Simulation summary

| formula | space group | case | method | remark | result |
|---|---|---|---|---|---|
| AlGa₆Sb₇ | Cm | neutral V_Ga (site 6 of 6), 42-atom supercell, elemental reference states | DFT (PBEsol) | - | energy of formation 1.93 eV |
| Y2ZrZn3 | P-3m1 | neutral Zr-on-Zn antisite (8-fold site), 36-atom cell | DFT (PBEsol) | - | D(E) averaged from about 0.4 eV below to about 0.4 eV above E_F 0.905 states/eV per atom |
| GeSn | R3m | neutral V_Sn (site 4 of 7), Sn-rich limit, 42-atom supercell | SOGGA | doubtful: it includes the strain energy of another functional's geometry | energy of formation 1.07 eV |
| L12 NbRh₃ | - | (311) surface, 4.6 Å thick film | DFT (r2SCAN) | - | D(E) averaged from about 0.2 eV below to about 0.2 eV above E_F 1.040 states/eV per atom |